Simulation summary

When melt-quenched amorphous SiZrYOxNy (Si:Zr:Y = 40:32:28, O:N = 51:49) is calculated with r²SCAN (remark: a learned potential made the glass), the static dielectric constant is 16.7.

We ran r²SCAN on amorphous Hf65Mg18Al17 oxide (remark: a learned potential made the glass) and found that its static dielectric constant is 16.8.

We ran r²SCAN on melt-quenched amorphous Si₀.₅Y₀.₃₂Al₀.₁₈O₁.₇₅ (remark: a learned potential made the glass) and found that its static dielectric constant is 8.83.

We ran r²SCAN on melt-quenched amorphous Ta₀.₆₃Si₀.₂₄La₀.₁₃O₂.₂₅ (remark: a learned potential made the glass) and found that its static dielectric constant is 14.8.

When melt-quenched amorphous HfAlOxNy (Hf:Al = 73:27, O:N = 84:16) is calculated with r²SCAN (remark: a learned potential made the glass), the static dielectric constant is 18.2.

When melt-quenched amorphous Si₀.₆P₀.₃Al₀.₁O₂.₁ is calculated with r²SCAN (remark: a learned potential made the glass), the static dielectric constant is 4.08.

When melt-quenched amorphous As₀.₄Ge₀.₃Se₀.₃ is calculated with r²SCAN (remark: a learned potential made the glass), the static dielectric constant is 14.7.

We ran r²SCAN on amorphous Sn43Ga37Zn20 oxide (remark: a learned potential made the glass) and found that its static dielectric constant is 13.7.

We ran r²SCAN on amorphous Al54Hf46 oxynitride with 25% N (remark: a learned potential made the glass) and found that its static dielectric constant is 14.6.

We ran r²SCAN on amorphous Bi55Pb45 oxide (remark: a learned potential made the glass) and found that its static dielectric constant is 20.5.

When melt-quenched amorphous Zr₀.₆₉Sc₀.₃₁O₁.₈₄₅ is calculated with r²SCAN (remark: a learned potential made the glass), the static dielectric constant is 21.4.

When amorphous As31In7Se62 is calculated with r²SCAN (remark: a learned potential made the glass), the static dielectric constant is 14.8.

We ran r²SCAN on melt-quenched amorphous Si₀.₅₈Y₀.₂₈Li₀.₁₄O₁.₆₅ (remark: a learned potential made the glass) and found that its static dielectric constant is 8.15.

We ran r²SCAN on melt-quenched amorphous SiAlOxNy (Si:Al = 63:37, O:N = 76:24) (remark: a learned potential made the glass) and found that its static dielectric constant is 6.13.

When melt-quenched amorphous Hf₀.₈₉Ba₀.₁₁O₁.₈₉ is calculated with r²SCAN (remark: a learned potential made the glass), the static dielectric constant is 17.5.

We ran r²SCAN on melt-quenched amorphous Ta₀.₆Al₀.₃₄Zr₀.₀₆O₂.₁₃ (remark: a learned potential made the glass) and found that its static dielectric constant is 13.9.

When amorphous Al38Hf33La29 oxide is calculated with r²SCAN (remark: a learned potential made the glass), the static dielectric constant is 17.3.

We ran r²SCAN on melt-quenched amorphous As₂₁Ge₂₀S₂₀Se₃₉ (remark: a learned potential made the glass) and found that its static dielectric constant is 8.88.

When melt-quenched amorphous Si₀.₅B₀.₂₅Li₀.₂₅O₁.₅ is calculated with r²SCAN (remark: a learned potential made the glass), the static dielectric constant is 5.07.

When melt-quenched amorphous In₀.₅Zn₀.₃Sn₀.₂O₁.₄₅ is calculated with r²SCAN (remark: a learned potential made the glass), the static dielectric constant is 14.6.

We ran r²SCAN on melt-quenched amorphous Ge₂₉Se₄₈Te₂₃ (remark: a learned potential made the glass) and found that its static dielectric constant is 11.9.

We ran r²SCAN on melt-quenched amorphous SiBOxNy (Si:B = 54:46, O:N = 89:11) (remark: a learned potential made the glass) and found that its static dielectric constant is 3.82.

When melt-quenched amorphous AlHfScOxNy (Al:Hf:Sc = 50:39:11, O:N = 53:47) is calculated with r²SCAN (remark: a learned potential made the glass), the static dielectric constant is 15.7.

We ran r²SCAN on melt-quenched amorphous Sn₀.₆Zn₀.₃₃Al₀.₀₇O₁.₆₃₅ (remark: a learned potential made the glass) and found that its static dielectric constant is 14.4.